DFT results

| compound | system | method | remark | result |
|---|---|---|---|---|
| Si(110) terminated with one F per outermost Si atom | etch step (*Si)SiF3 + Br(g) → *Si• + SiBrF3(g) (Br• breaking the last Si-Si back bond; once the site has reacted with 2 F2), 1.25 nm² cell | rev-vdW-DF2//r2SCAN+rVV10 | r2SCAN+rVV10 missed its lab check on barriers; a lower path may exist; semilocal DFT tends to lower or remove radicals' barriers | activation barrier (from the adsorbed state) 0.30 eV; reverse barrier (from the adsorbed products) 3.14 eV; overall barrier (largest rise from any state to a later one, desorption included) 0.30 eV |
| Ge(111) with a single hydrogen atom chemisorbed on each first-layer germanium atom | etch step (*Ge)GeBr3 → *GeBr + GeBr2(g) (GeBr2 leaving), 1.25 nm² cell | rev-vdW-DF2//r2SCAN+rVV10 | r2SCAN+rVV10 missed its lab check on barriers | activation barrier 0.81 eV; overall barrier (largest rise from any state to a later one, desorption included) 0.82 eV |
| α-cristobalite SiO₂(101) at a hydroxyl coverage of 4.9 nm⁻² (one OH per silanol Si) | reaction O-Sn(OMe)3* + H2O → O-Sn(OH)(OMe)2* + MeOH (co-reactant's ligand exchange; following O-H* + Sn(OMe)4 → O-Sn(OMe)3* + MeOH; the grafted Sn is bonded to one O and one OH of the surface), 1.63 nm² cell | r2SCAN+rVV10 | this method missed its lab check on barriers | activation barrier (from the adsorbed state) 0.35 eV; transition-state energy (relative to the separated reactants) -0.63 eV; reverse barrier (from the adsorbed products) 0.35 eV; overall barrier (largest rise from any state to a later one, desorption included) 1.04 eV |
| (101̄0) face of GaN with one F adsorbed on each topmost Ga site and one H on each topmost N site | etch step *GaF + HCl(g) → *GaF-Cl + H (on 1 N) (HCl splitting its H-Cl bond), 0.99 nm² cell | RPBE//r2SCAN+rVV10 | not checked against measurements | activation barrier (from the adsorbed state) 2.88 eV; transition-state energy (relative to the separated reactants) 2.86 eV; reverse barrier 1.72 eV |
| (0001) surface of β-Si₃N₄ covered by 6.0 NH₂ and 6.0 NH per nm² | reaction N-H* + SbCl3 → N-SbCl2* + HCl (first ligand exchange), 1.50 nm² cell | rev-vdW-DF2//r2SCAN+rVV10 | r2SCAN+rVV10 missed its lab check on barriers; a higher saddle may lie on the way; no saddle was found | activation barrier (from the adsorbed state) 1.60 eV |
| otherwise adsorbate-free Si(001)-(2×1) capped by one monolayer of Ge | reaction SiHCl2* → SiCl2* + H* (decomposition of an adsorbed fragment; the group's H moves to a surface Ge atom that is two bonds from its site) at the two atoms of one dimer (Ge-SiHCl2 and Ge-H), 2.36 nm² cell | RPBE//r2SCAN+rVV10 | r2SCAN+rVV10 missed its lab check on barriers; a bare dimer is flat rather than buckled in some state; a lower path may exist; a spin crossing wasn't calculated; its electronic state is in doubt; the reference surface relaxed to a lower form | activation barrier 1.33 eV; reverse barrier 0.32 eV |
| fluorinated α-Al₂O₃ (0001) surface with an F coverage of 10.2 nm⁻² | ligand transfer F* + Ga(NMe2)3 → NMe2* + GaF(NMe2)2, which hands NMe2 to a top Al atom (originally bonded to 2 O and 2 F), 1.37 nm² cell | ωB97M-V//r2SCAN+rVV10 | r2SCAN+rVV10 missed its lab check on barriers; a higher saddle may lie on the way; a lower path may exist; the saddle may be that of another motion; the starting site has a lower form | activation barrier (from the adsorbed state) 1.64 eV; transition-state energy (relative to the separated reactants) -0.79 eV; reverse barrier (from the adsorbed products) 1.10 eV; overall barrier (largest rise from any state to a later one, desorption included) 2.46 eV |
| ZrO₂(001) (monoclinic phase, bare surface) | etch step CH2F2(g) → CH2F (on 1 O and 1 Zr) + F (on 2 Zr), with the surface's Zr-O parted (CH2F2 breaking its C-F bond), 1.07 nm² cell | RPBE//r2SCAN+rVV10 | not checked against measurements; the surface is metastable, as it has a lower form | activation barrier (from the adsorbed state) 1.26 eV; transition-state energy (relative to the separated reactants) 1.28 eV; reverse barrier 3.40 eV |